{"compound": "TaPd2Cu", "space_group": "I4/mmm", "method": "r2SCAN meta-GGA", "volume per atom [Å3/atom]": 14.5}
{"compound": "Cr2GeC MAX phase", "space_group": "P63/mmc", "system": "(10-10) surface", "method": "r2SCAN meta-GGA", "surface energy per unit area [J/m2]": 1.60}
{"compound": "GaZr4Sn3Te2S2", "space_group": "P-42m", "method": "r2SCAN meta-GGA", "formation enthalpy [eV per atom]": -0.93}
{"compound": "K6PdI4", "space_group": "R-3c", "system": "(11-20) surface", "method": "r2SCAN+rVV10", "E_vac − E_VBM [eV]": 2.64}